DFT results

With r2SCAN+rVV10, we obtain for the reaction HfCl4 → HfCl3* + Cl* (opening one of the surface's Si-O bonds) on (101) surface of α-cristobalite SiO2 at a coverage of 4.9 OCH3 nm⁻² (1.63 nm² cell) a q_Bader of the reacting Si atom at the transition state of 3.26 e, a q_Bader of the reacting O atom at the transition state of -1.52 e, a q_Bader of the reacting Hf atom at the transition state of 2.56 e and a q_Bader of the reacting Cl atom at the transition state of -0.77 e.